First-principles data

Within r2SCAN+rVV10, trigonal Bi2Te in No. 164 is found to have a cell volume per atom of 35.0 Å³/atom.
Within r2SCAN meta-GGA, orthorhombic Sr3HgSnS4F4 in No. 20 is found to have a total magnetic moment per atom of 0.00 Bohr magnetons per atom.
Nb3O4(PO4)2F in P21/c was studied in r2SCAN+rVV10, where its bulk elastic modulus equals 68 GPa.
tetragonal La3Co4Si2B2Br in No. 123 was studied in r2SCAN meta-GGA, where its E_f equals -0.67 eV per atom.
Within HSE06 hybrid DFT, Bi2Sc3SbO12 in P2/c is found to have a calculated E_g^SOC of 2.97 eV.
monoclinic La4ScN5 in No. 12 was studied in r2SCAN meta-GGA, where its calculated VBM–CBM gap equals 0.35 eV.
Within r2SCAN meta-GGA, orthorhombic InPO4 in No. 62 is found to have a mass density of 4.67 g cm⁻³, a ΔE vs. competing phases of 6 meV/atom and a cohesive energy E_c of 5.10 eV per atom. In the lab, InPO4 (Cmcm) shows a density of 4.9 g/cm³.
trigonal LiIr2Pt2 in No. 164 was studied in DFT-LDA, where its total magnetic moment per atom equals 0.00 Bohr magnetons per atom.
rhombohedral LiCa3RuO6 in No. 167 was studied in HSE06 hybrid DFT, where its calculated direct band gap equals 2.85 eV.
rhombohedral Gd5Lu3O12 in No. 148 was studied in r2SCAN meta-GGA, where its bulk elastic modulus equals 150 GPa.
tetragonal BaSc2O in No. 115 (spin-paired calculation) was studied in r2SCAN meta-GGA, where its mass density equals 3.45 g cm⁻³, its cohesive energy E_c equals 4.73 eV per atom and its total DOS at the Fermi energy equals 1.058 per eV per atom.
cubic LiSc4Fe3Ir8 in No. 221 was studied in r2SCAN meta-GGA, where its mass density equals 13.14 g cm⁻³, its ΔE vs. competing phases equals 95 meV/atom, its cohesive energy E_c equals 6.13 eV per atom and its total DOS at the Fermi energy equals 0.26 per eV per atom.